{"formula": "BaLa₃SnSe₃", "sg": "Pm3̄m", "xc": "r2SCAN+rVV10", "ρ [g/cm3]": 5.94, "energy above the convex hull of competing phases [meV atom⁻¹]": 8, "crystal binding energy relative to isolated atoms [eV atom⁻¹]": 5.28, "total DOS at the Fermi energy [per eV per atom]": 0.33}
{"formula": "lead chloroiodide", "sg": "R3̄m", "xc": "r2SCAN+rVV10", "ρ [g/cm3]": 5.73, "energy above the convex hull of competing phases [meV atom⁻¹]": 38, "crystal binding energy relative to isolated atoms [eV atom⁻¹]": 3.02}
{"formula": "fluorite-type niobium dihydride", "sg": "Fm3̄m", "xc": "r2SCAN", "ρ [g/cm3]": 6.71, "energy above the convex hull of competing phases [meV atom⁻¹]": -32, "total DOS at the Fermi energy [per eV per atom]": 0.31}
{"formula": "sodium metazirconate", "sg": "C2/m", "xc": "r2SCAN+rVV10", "ρ [g/cm3]": 4.18, "energy above the convex hull of competing phases [meV atom⁻¹]": -173, "crystal binding energy relative to isolated atoms [eV atom⁻¹]": 5.65, "measured": "Na2ZrO3 (C2/c): density 4 g/cm³"}
{"formula": "K₂PuCl₆", "sg": "C2/m", "xc": "r2SCAN+rVV10", "ρ [g/cm3]": 3.38, "energy above the convex hull of competing phases [meV atom⁻¹]": 9, "crystal binding energy relative to isolated atoms [eV atom⁻¹]": 3.75}
{"formula": "La₂WO₆", "sg": "I4̄2m", "xc": "r2SCAN", "ρ [g/cm3]": 6.18, "energy above the convex hull of competing phases [meV atom⁻¹]": 105, "crystal binding energy relative to isolated atoms [eV atom⁻¹]": 6.82}
{"formula": "TaNbSe₂Cl₂", "sg": "Pmn2₁", "xc": "optB86b-vdW", "ρ [g/cm3]": 6.65}
{"formula": "Mo₃Se₂S₄", "sg": "Amm2", "xc": "r2SCAN", "ρ [g/cm3]": 4.76, "energy above the convex hull of competing phases [meV atom⁻¹]": 12, "crystal binding energy relative to isolated atoms [eV atom⁻¹]": 4.64}
{"formula": "Pd2Sb2S5", "sg": "P-3m1", "xc": "r2SCAN", "ρ [g/cm3]": 5.50, "energy above the convex hull of competing phases [meV atom⁻¹]": 176, "crystal binding energy relative to isolated atoms [eV atom⁻¹]": 3.32, "total DOS at the Fermi energy [per eV per atom]": 0.44}
{"formula": "antiperovskite Sc₃InB", "xc": "LDA", "ρ [g/cm3]": 4.50, "total DOS at the Fermi energy [per eV per atom]": 1.05}
{"formula": "NaCl-type mercury polonide", "xc": "r2SCAN+rVV10", "ρ [g/cm3]": 11.41, "energy above the convex hull of competing phases [meV atom⁻¹]": 56, "crystal binding energy relative to isolated atoms [eV atom⁻¹]": 1.58, "total DOS at the Fermi energy [per eV per atom]": 0.60, "measured": "density 11.1 g/cm³ (halite type)"}
{"formula": "PdSnS", "sg": "P213", "xc": "PBEsol", "ρ [g/cm3]": 7.50}
{"formula": "Sr2GaSn", "sg": "Amm2", "xc": "r2SCAN", "ρ [g/cm3]": 4.57, "energy above the convex hull of competing phases [meV atom⁻¹]": 32, "crystal binding energy relative to isolated atoms [eV atom⁻¹]": 3.10, "total DOS at the Fermi energy [per eV per atom]": 0.33}
{"formula": "zinc carbide", "sg": "P3̄m1", "xc": "LDA", "ρ [g/cm3]": 4.72, "total DOS at the Fermi energy [per eV per atom]": 0.08}
{"formula": "antimony telluride iodide", "sg": "C2/m", "xc": "r2SCAN+rVV10", "ρ [g/cm3]": 5.83, "energy above the convex hull of competing phases [meV atom⁻¹]": -27, "crystal binding energy relative to isolated atoms [eV atom⁻¹]": 2.51, "measured": "SbTeI (orthorhombic): density 5.96 g/cm³ (X-ray density)"}
{"formula": "NaPt₂Se₃", "sg": "R3̄m", "xc": "r2SCAN+rVV10", "ρ [g/cm3]": 8.01, "energy above the convex hull of competing phases [meV atom⁻¹]": 11, "crystal binding energy relative to isolated atoms [eV atom⁻¹]": 4.21}